Simulation summary

r2SCAN-D4//ωB97X-D3(BJ) run on gas-phase dissociative ionization e⁻ + Ru(dmae)2 → Ru(dmae)⁺ + dmae + 2 e⁻, dmae: 2-dimethylaminoethoxo (remark: not checked against measurements; a ground state's spin is unsure) finished: E_th (thermochemical, 0 K) = 10.50 eV